formula	symmetry	method	remark	highest optical phonon frequency at Γ [1/cm]
InPF6	R-3m	DFT-r2SCAN	without LO-TO splitting	804